First-principles data

spinel GeNi2O4 / PBEsol0 / net spin moment: 0.57 μB/atom
lithium magnesium gallium oxide LiMg6GaO8 (P4/mmm) / vdW-DF-cx / electron effective mass m*: 0.43 m_e
cobalt manganese vanadium oxide Co2Mn5VO12 (C2/m) / PBE+U / maximum atom-resolved spin moment: 4.040 μB
wurtzite AlN (P63mc) / PW91 / minimum optical phonon frequency ω_min at the Γ point (imaginary modes negative): 236.7 cm⁻¹
rubidium iron fluoride RbFeF4 (P4/mmm), biaxial ε_∥ = +2%, (001) plane / DFT (PBEsol) / total energy per atom referenced to zero strain: 5.538 meV/atom / average in-plane stress (tensile positive): 2.625 GPa
intermetallic MnFePd3Ni3 (P-4m2), uniaxially strained by +0.5% along [110] / DFT (PBE) / electronic density of states near the Fermi level (within about 0.2 eV): 0.687 states/eV per atom / spin polarization near the Fermi level: -55.07 % / maximum atom-resolved spin moment: 3.604 μB / total energy per atom referenced to zero strain: 0.223 meV/atom / axial stress under uniaxial loading (tensile positive): 1.075 GPa
Ge2MgO7Sr2 (P-421m), uniaxially strained by -0.5% along [001] / DFT (PBE) (remark: doubtful) / hole effective mass m_h* harmonically averaged over directions: 5.550 m_e
Pb4Al2TaNbO12 (I4/mmm) / DFT-LDA (remark: doubtful) / electron effective mass m*: 0.41 m_e
Si7Ge3Sn4 (Imm2), +1.5% uniaxial strain along [010], other dimensions held / DFT (PBEsol) / electronic density of states near the Fermi level (within about 0.4 eV): 0.109 states/eV per atom / total energy per atom referenced to zero strain: 1.885 meV/atom / axial stress under uniaxial loading (tensile positive): 1.689 GPa
WMoS4, sheet, +1.5% uniaxial strain in its plane, at right angles to a shortest lattice vector / PET-OMat-S (machine-learned potential) (remark: without LO-TO splitting) / highest-frequency Γ mode without LO–TO splitting: 445 cm⁻¹
InGaPSb (P3m1), +1.2% biaxial strain in the (0001) plane / DFT-LDA / total energy per atom referenced to zero strain: 3.258 meV/atom / average in-plane stress (tensile positive): 1.623 GPa
cubic perovskite AlLaO3, biaxial ε_∥ = +1.5%, (111) plane / DFT (PBE) / electron effective mass m*: 0.59 m_e